Calculated properties

breaking of the Si-N bond in a cluster model of SiCN, Si(OH)3-NHSi(CH3)3, on reaction with OH⁻ in the aqueous phase, 3 extra explicit H2O, [etchant] = 1 M, associative pathway by PBE0-D3(BJ)/SMD//B3LYP-D4 (remark: this method missed its lab check; the change with temperature is unreliable; ωB97M-V's Si-N barriers are far below those from measured etch rates) -> log10 of the Eyring rate per bond in s⁻¹ (80 °C, 1 mol/L of etchant) 3.0
gas-phase reaction [Pb(NH2)2]2 → 2 Pb(NH2)2 by CCSD(T)//PBE0-D3(BJ) (remark: not checked against measurements) -> dissociation enthalpy at 298 K 154.3 kJ/mol
TiSi2 [Fddd], free-standing 2.98 nm thick (001) film, with a the shortest axis and c the longest, 14 atomic layers by PBEsol on rescaled r2SCAN geometries -> density of states at the Fermi level 0.389 states/(eV atom)
O(2×1)/Mo(110) with threefold-hollow adsorption at θ_O = 0.5, N atom (in C9H17HfN2; bonded to 2 C and Hf, and to Mo of the surface) of reacted HfCp(NMe2)3 (split into C9H17HfN2 (on Mo and O) and C2H6N (on Mo)), surface coverage 0.89 nm⁻² by PBEsol ΔSCF on r2SCAN+rVV10 geometries (remark: not checked against measurements; other products may be lower) -> core-level N 1s binding-energy shift (relative to N bonded to 2 C and Hf in gaseous HfCp(NMe2)3, after adding the adsorbate-free surface's work function) 0.38 eV
CaNi2Ge2 [I4/mmm] by r2SCAN (remark: not checked against measurements) -> share of the Fermi surface area (open sheets) 93 %, share of the Fermi surface area (closed hole pockets) 7 %
a-AlN, one N2 molecule, deepest energy well in a single cell, centered 2.19 Å from the closest atom of the undisturbed matrix, with a closest N–N contact of 2.27 Å by rev-vdW-DF2 on r2SCAN+rVV10 geometries (remark: not checked against measurements; a learned potential made the glass; for the intact gas, which may also react with the glass; the gas is partly an ion, which semilocal DFT favours) -> solution energy (from the free gas, negative if bound) 2.95 eV
antipolar orthorhombic (Pbca) HfO2 with Te on 12.5% of the cation sites, stress-free, one quasi-random Hf28Te4O64 cell by r2SCAN+rVV10 (remark: not checked against measurements) -> energy relative to the polar Pca21 phase 8.6 meV per formula unit
gas-phase reaction Si(CH3)3(OC(CF3)(CHC(CF3)(O))) → Hhfac + Si(CH2)(CH3)2, Hhfac: hexafluoroacetylacetone (enol) by r2SCAN-D4//PBE0-D3(BJ) (remark: not checked against measurements) -> reaction enthalpy at 298 K 287.3 kJ/mol
Cl-atom loss on electron ionization of gaseous SnF2Cl (products: SnF2⁺ + Cl + 2 e⁻) by PBE0-D3(BJ)//ωB97X-D3(BJ) (remark: not checked against measurements) -> thermochemical threshold energy at 0 K 12.60 eV
gas-phase oxidative addition Rh(MeCp) + H2O → RhH(MeCp)(OH) by PBE0-D3(BJ)//ωB97X-D3(BJ) (remark: the same calculation in ωB97M-V missed its lab check on transition metals' reaction enthalpies) -> reaction enthalpy at 298 K -110.1 kJ/mol
perovskite phase of NaTaO3, (001) film at -3% biaxial strain, space group Pna21 by r2SCAN+rVV10 (remark: not checked against measurements) -> strain energy relative to the stress-free cell 114.8 meV per formula unit, mean in-plane stress (positive if tensile) -10.9 GPa
Ni3Si [Pm-3m] by RPBE//rev-vdW-DF2 -> formation energy -0.43 eV/atom; vs measured: formation enthalpy -149 kJ/mol (298 K)
In replacing one Si atom at a depth of 3.5 Å in Ni-terminated δ-Ni2Si(100), axis convention b < a < c by RPBE on rescaled rev-vdW-DF2 geometries (remark: the same calculation in rev-vdW-DF2 missed its lab check on pure metals; the clean slab may be magnetic) -> substitution energy (In taken from gaseous InH3 minus 3/2 H2, Si returned to solid Si) 0.25 eV
reaction Al(N(CH3)2)2(iPr-amd)* → Al(N(CH3)2)2* + iPr-amd* on Al-terminated θ-CuAl2(001), iPr-amd: N,N'-diisopropylacetamidinate by RPBE//rev-vdW-DF2 (remark: this method puts whole depositions too far uphill) -> reaction energy (each species adsorbed separately) -0.38 eV
Hf0.5Zr0.5O2:Al,Ce (antipolar Pbca, Al = 12.5% of cations, Ce = 6.25% of cations, compensating V_O = 3.12% of O sites), zero external stress, random alloy modelled by one Hf13Zr13Al4Ce2O62 SQS by HSE06 on r2SCAN+rVV10 geometries (remark: not checked against measurements) -> computed band gap (counting any defect levels) 3.44 eV
gas-phase reaction Ru(EtCp)(dmpd) + Si(OH)(NH2)3 → Ru(OSi(NH2)3)(EtCp) + Hdmpd, second reactant: a molecular model of a silanol on nitride; surface modeled: silicon nitride; Hdmpd: 2,4-dimethyl-1,3-pentadiene, dmpd: 2,4-dimethylpentadienyl by r2SCAN-D4//ωB97X-D3(BJ) (remark: not checked against measurements; the saddle lies below the separated products; part of the path wasn't followed, so the barrier may be higher) -> activation enthalpy at 298 K (from separated reactants, singlet path) 51.6 kJ/mol